Calculated properties

MgCd$_2$HgSe$_4$ (I$\bar{4}$2m, No. 121) / OFR2 / computed band gap: 0.86 eV
AuCu$_2$SbS$_4$ (I$\bar{4}$2m, No. 121), under uniaxial strain of -2% in the [001] direction / DFT-HSE06 (remark: doubtful) / computed band gap: 0.52 eV
Ti$_4$GaSiN$_2$ (P$\bar{6}$m2, No. 187) / DFT-PBEsol / computed band gap: 0.00 eV
Mg$_2$SSe (P$\bar{4}$m2, No. 115), under uniaxial strain of +2.4% in the [001] direction / DFT-r2SCAN / computed band gap: 3.42 eV
KLiCdS$_2$ (I$\bar{4}$m2, No. 119) / DFT-HSE06 / computed band gap: 2.96 eV
Pb$_2$MgSnTe$_4$ (R3m, No. 160), under biaxial strain of +2% in the (11$\bar{2}$0) plane, other dimensions fixed / DFT-HSE06 / computed band gap: 0.87 eV
BeHg$_3$S$_4$ (I$\bar{4}$2m, No. 121), +0.5% isotropic strain within the (001) plane / r²SCAN+D3(BJ)-ATM / computed band gap: 0.82 eV
BaPbCl4 (P4/mmm) / DD-RSH-CAM+SOC / computed band gap: 5.03 eV
In$_2$Ga$_2$PSbAs$_2$ (Pm, No. 6) / B3LYP+SOC / computed band gap: 0.48 eV
VOsSb (F$\bar{4}$3m, No. 216) / PBE0 / computed band gap: 1.82 eV
YN (P6$_3$/mmc, No. 194) / DD-r²SCANH / computed band gap: 1.95 eV; vs measured: YN (Fm-3m): band gap = 1.5 eV
MgV$_2$O$_6$ (C2/m, No. 12), under uniaxial strain of -1.2% in the [100] direction / GW (G₀W₀@HSE06) (remark: doubtful: a label or description may not fit the structure that was computed) / computed band gap: 5.25 eV
CsHS (I4mm) / DFT-HSE06 / computed band gap: 3.95 eV
stannite Cu$_2$HgSiTe$_4$, under biaxial strain of +3% in the (110) plane, other dimensions fixed / DFT-r2SCAN (remark: doubtful: the gap is so narrow that the bands may be crossed or inverted) / computed band gap: 0.03 eV
NaCl-type SrO, under an applied pressure of 8 GPa / HSE06@PBE / computed band gap: 4.99 eV; vs measured: SrO (Fm-3m) at ambient pressure: band gap = 5.8 eV
Sn$_5$Si$_3$ (Amm2, No. 38) / HISS / computed band gap: 0.50 eV